Calculated properties

PBEsol run on Cu3AgGa4O8 (space group R-3m) finished: cell volume per atom = 11.2 Å^3/atom
PBEsol run on Ga3Al3P2As4 (space group No. 6) finished: shear modulus (VRH average) = 43.85 GPa, VRH Young's modulus = 110.2 GPa, Poisson's ratio (Voigt–Reuss–Hill average) = 0.257, Vickers hardness (empirical model) = 6.621 GPa